Calculated properties

Compound & System & Theory & Remark & log10 of net reaction events per site per second at 150 °C, disregarding competing reactions & log10 of net reaction events per site per second at 250 °C, disregarding competing reactions & log10 of net reaction events per site per second at 350 °C, disregarding competing reactions \\
\hline
amorphous SiO$_2$ surface bearing 4.1 OH groups per nm² & reaction [C2H3O2]* + HfCpCl3 → Cl* + [C2H3O2]Hf(C5H5)Cl2 (HfCpCl3 = trichloro(cyclopentadienyl)hafnium) at a full inhibitor layer of acetic acid (bound by AcOH + OH* → C2H3O2* + H2O; 3.4 per nm²), less one molecule per cell,, cell footprint 1.45 nm², gas pressure set to 10 Pa & transition-state theory on HSE06-D3(BJ)//r2SCAN+rVV10 & not checked against measurements; an unconfirmed saddle; one patch of a glass that a learned potential made; the slab has a lower form; with estimated vibrations & -3.8 & -3.2 & -2.8 \\